Crystal  Case  Functional  Remark  Quadrupole coupling C_Q of ¹¹⁵In [MHz]
a-InGaZnO4  In atom (bonded to 5 O; to 6 O without the defect; 2.51 Å from the defect) at an O vacancy holding one H (charge +1; as H on metal; the missing O was bonded to 1 In and 3 Ga; nearest metals Ga at 2.0 Å, Ga at 2.3 Å, Ga at 2.4 Å, In at 2.5 Å and Ga at 3.7 Å)  LAK on r2SCAN geometries  such values missed their lab check, which had only other elements; a learned potential made the glass  186